Computed values

We ran DFT (PBEsol) on sodium hexafluoroscandate (P2₁/c) (under biaxial strain of +1% in the (001) plane) and found that its longest distance from Sc to its first shell of neighbours is 2.027 Å and its strain normal to the (001) plane is -0.763 %. When fluorite-type nickel disilicide (+5.4% shear, axes [001] and [110]) is calculated with GFN1-xTB (tight binding) (remark: without LO-TO splitting), the top optical phonon is 215 cm-1. When NiCoB₂ (Pmn2₁) is calculated with PET-OMat-S (machine-learned potential), the lowest optical phonon at the zone centre (negative if imaginary) is 186.4 cm⁻¹. We ran DFT (PBEsol) on Cd₂ZnSeTe₂ (Imm2) (under biaxial strain of +2% in the (100) plane) (remark: doubtful: the gap is so narrow that the bands may be inverted) and found that its mean electron mass is 0.05 m_e.